First-principles data

When an O atom (bonded to 4 In; 2.47 Å from the defect) at an O vacancy (charge +2; the missing O was bonded to 2 In and 1 Ga; nearest metals In at 2.4 Å, In at 2.5 Å, Ga at 3.0 Å, In at 3.2 Å and Ga at 3.4 Å) in amorphous oxide of In and Ga in the atomic ratio 3:1 is calculated with LAK on r²SCAN geometries (remark: such values missed their lab check; a learned potential made the glass), the quadrupole coupling C_Q of ¹⁷O is -2.01 MHz.
We ran HSE06 hybrid DFT on interstitial H in amorphous In-Ga oxide (In:Ga = 2:1) (180-atom sample no. 8, Fermi level at the conduction band minimum, against ½H2) (remark: a learned potential made the glass; not checked against measurements; includes a lasting rearrangement of the glass) and found that its formation energy at the most stable site (charge -1, as a hydroxyl beside two trapped electrons) is 0.47 eV.
When silicon-doped Hf0.5Zr0.5O2, antipolar orthorhombic phase (Pbca), dopant concentration 9.38% of cation sites (zero pressure, one Zr15Hf14Si3O64 SQS) is calculated with DFT-LDA (remark: not checked against measurements), the shortest edge of the pseudocubic cell is 4.942 Å, the middle edge of the pseudocubic cell is 5.020 Å and the longest edge of the pseudocubic cell is 5.138 Å.
We ran r²SCAN+rVV10 on the reaction O-H* + Hf(NMe2)4 → O-Hf(NMe2)3* + HNMe2 (Hf(NMe2)4 = tetrakis(dimethylamido)hafnium) at a full inhibitor layer of (dimethylamino)trimethylsilane (bound by SiMe3(NMe2) + H* → SiC3H9* + C2H7N; 2.7 per nm²), less one molecule per cell, on amorphous Al2O3 with 7.2 OH per 100 Å² of surface (1.11 nm² periodic slab model) (remark: one patch of a glass that a learned potential made; the slab has a lower form) and found that its reacting H-N distance at the transition state is 1.42 Å, its reacting Hf-O distance at the transition state is 2.22 Å, its reacting O-H distance at the transition state is 1.13 Å and its reacting Hf-N distance at the transition state is 2.24 Å.